Computed values

Calculations on diffusion of H along the Ir(111)–TaN(0001) coincidence boundary, with Ta-terminated WC-type TaN (surface cell ratio 16:13, misorientation 13.9°, ε1 = 2.7% and ε2 = 2.7% in TaN) with r2SCAN (remark: this method missed its lab check; an idealized interface) yield a migration barrier of the interstitial H (along [-101]) of 1.25 eV and a migration barrier of the interstitial H (along [1-21]) of 1.25 eV.
With PBEsol, we obtain for H diffusion along the coincidence interface of Ir(111) with TiN(001) (surface cell ratio 16:11, misorientation 4.3°, ε1 = 3.6% and ε2 = 0.3% in TiN) (remark: the same calculation in r2SCAN missed its lab check; an idealized interface) a migration barrier of the interstitial H (along [-101]) of 0.30 eV and a migration barrier of the interstitial H (along [1-21]) of 0.30 eV.